Simulation summary

Q: What does r2SCAN give for Te_N at the Pd(001)/GaN(0001) interface (1.42×10¹⁴ per cm²) (remark: an idealized interface; this method failed its lab check on Si and Ge)?
A: The shift of the electron barrier (doped less clean) is -0.24 eV.

Task: estimate the r2SCAN result for Sb substituting for Si at the type-B NiSi<sub>2</sub>(111)/Si(111) interface (1.95×10¹⁴ per cm²) (remark: a nearly equal site gives another shift; a lone dopant may differ; an idealized interface; this method failed its lab check).
Answer: shift of the electron barrier (doped less clean) -0.30 eV